Crystal & Space group & Method & Remark & Energy of mixing from Pt2Ge and Pt2Si in the P-62m structure [meV/atom] \\
\hline
Pt6SiGe2 & P-6 & BLYP & doubtful: it includes the strain energy of another functional's geometry & -1.395 \\
Pt$_{6}$Si$_{2}$Ge & #174 & PET-OMAD-S (machine-learned potential) & doubtful: the cell and its end members may not have kept one structure & -6.722 \\